DFT results

Calculations on Sc5Ga2Sb (Cmcm) with r2SCAN+rVV10 yield a cell volume per atom of 21.4 A^3/atom.
With r2SCAN+rVV10, we obtain for Y$_2$GeO$_2$ (No. 139) a cell volume per atom of 18.7 A^3/atom.